DFT-PBE gives TbCoB4 in Pbam a formation energy of -0.58 eV per atom.